Calculated properties

formula; case; method; remark; result
Al-doped t-ZrO2 (P42/nmc) with 6.25% cation substitution, 1.56% charge-compensating and 1.56% uncompensated O vacancies per O site; stress-free, Zr30Al2O62 SQS supercell, one configuration; r2SCAN; the same calculation in r2SCAN+rVV10 missed its lab check; "mean static permittivity (at fixed strain) 45.3; lowest principal static permittivity (at fixed strain) 19.4; middle principal static permittivity (at fixed strain) 49.2; highest principal static permittivity (at fixed strain) 67.3"
polar Pca2₁ phase of Hf0.5Zr0.5O2 with 6.25 cat.% Al and compensating vacancies on 1.56% of O sites; (001) film, +2% epitaxial strain, one Hf15Zr15Al2O63 SQS supercell; r²SCAN+rVV10; not checked against measurements; "mean static permittivity (at fixed strain) 27.4; static permittivity normal to the film (at fixed strain) 30.3; mean optical permittivity 4.77; static permittivity along the long axis a (at fixed strain) 21.0; static permittivity along b (at fixed strain) 30.9; static permittivity along the polar axis c (at fixed strain) 30.3"
polar orthorhombic (Pca21) Hf0.5Zr0.5O2 with In on 6.25% of the cation sites and Ta on 6.25% of the cation sites; stress-free, Hf14Zr14In2Ta2O64 SQS supercell, one configuration; HSE06; -; "mean static permittivity (at fixed strain) 23.1; static permittivity along the long axis a (at fixed strain) 19.9; static permittivity along b (at fixed strain) 25.2; static permittivity along the polar axis c (at fixed strain) 24.1"
a (100) superlattice of rutile TiO2 and SiO2; 3 and 3 cation planes in turn, stress-free, space group P2/m, the ideal rutile cell's axes, single domain at 0 K and fixed strain; PBEsol; "the same calculation in r2SCAN+rVV10 missed its lab check; undoped rutile TiO2 comes out much too soft"; "mean static permittivity 54.4; static permittivity normal to the layers 23.9; static permittivity along a 23.9; static permittivity along b 32.8; static permittivity along c 107"
monoclinic (P21/c) ZrO2 with Gd on 12.5% of the cation sites and compensating vacancies on 3.12% of the O sites; clamped to the polar phase's (001) plane at -2% biaxial strain, in its own lowest orientation, one quasi-random Zr28Gd4O62 cell; r²SCAN+rVV10; not checked against measurements; "mean static permittivity (at fixed strain) 18.8; static permittivity normal to the film (at fixed strain, with its long axis along the film's normal and its twofold axis in the film's plane) 16.6; mean optical permittivity 4.77; lowest principal static permittivity (at fixed strain) 16.4; middle principal static permittivity (at fixed strain) 19.5; highest principal static permittivity (at fixed strain) 20.4"
polar o-HfO2 with 6.25% of the cations replaced by Ti; (111) film, +3% epitaxial strain, one Hf30Ti2O64 SQS supercell; r²SCAN+rVV10; "not checked against measurements; linear only in small fields"; "mean static permittivity (at fixed strain) 29.6; static permittivity normal to the film (at fixed strain) 27.6; static permittivity along the long axis a (at fixed strain) 21.4; static permittivity along b (at fixed strain) 31.6; static permittivity along the polar axis c (at fixed strain) 35.7"
Mg-doped monoclinic HfO2 (P21/c) with Mg on 3.12% of cation sites and charge-compensating vacancies on 1.56% of O sites; epitaxially strained to the (111) plane of the polar phase at -1% biaxial strain, in its own lowest-energy orientation, single Hf31MgO63 SQS; r2SCAN; "not checked against measurements; the monoclinic phase is strongly distorted"; "mean static permittivity (at fixed strain) 22.1; static permittivity normal to the film (at fixed strain, with its long axis at about 55° to the film's normal, its twofold axis at about 55° to the film's normal and the normal within its acute angle) 19.7; mean optical permittivity 4.47; lowest principal static permittivity (at fixed strain) 15.0; middle principal static permittivity (at fixed strain) 21.0; highest principal static permittivity (at fixed strain) 30.3"
monoclinic (P21/c) ZrO2 with Ca on 3.12% of the cation sites and compensating vacancies on 1.56% of the O sites; clamped to the polar phase's (001) plane at -1% biaxial strain, in its own lowest orientation, one quasi-random Zr31CaO63 cell; r2SCAN; not checked against measurements; "mean static permittivity (at fixed strain) 19.4; static permittivity normal to the film (at fixed strain, with its long axis along the film's normal and its twofold axis in the film's plane) 16.5; mean optical permittivity 4.81; lowest principal static permittivity (at fixed strain) 16.1; middle principal static permittivity (at fixed strain) 20.8; highest principal static permittivity (at fixed strain) 21.2"